Computed values

## Si(100)-(2×1) with coadsorbed NH₂ and H (one pair per dimer, all NH₂ along one edge of the dimer row), band of the antisymmetric N-H stretch of NH2 bonded to Si (4 modes per cell), computational cell 1.2 nm² in area
DFT (PBEsol) results
intensity-weighted band centre (harmonic): 3485 cm-1

## gaseous CoCl2Br⁻, quartet, anion of: bromodichlorocobalt
ωB97X-D3(BJ) results
mode 1 harmonic frequency (6 modes sorted low to high): 77 cm-1
mode 2 harmonic frequency (6 modes sorted low to high): 88 cm-1
mode 3 harmonic frequency (6 modes sorted low to high): 99 cm-1
mode 4 harmonic frequency (6 modes sorted low to high): 238 cm-1
mode 5 harmonic frequency (6 modes sorted low to high): 341 cm-1
mode 6 harmonic frequency (6 modes sorted low to high): 373 cm-1

## bixbyite diindium trioxide (space group Ia3̄, No. 206), C_O-Al_In pair, charge +4, C1 symmetry, local vibrational mode: the 6th highest of 7 found about its light atoms, mostly of atoms other than the defect's C and Al
r2SCAN meta-GGA results
remark: its lab check passed, but had no case like this; further local modes may be missing
harm. freq.: 684 cm-1

## indium gallium zinc oxide (space group P2/m, No. 10), Si_Ga defect, Ga and Zn ordered in rows, charge +1, Cs symmetry, local vibrational mode: the 2nd highest of 4
HSE06 at r2SCAN's lattice results
remark: its lab check passed, but had no case like this
harm. freq.: 856 cm-1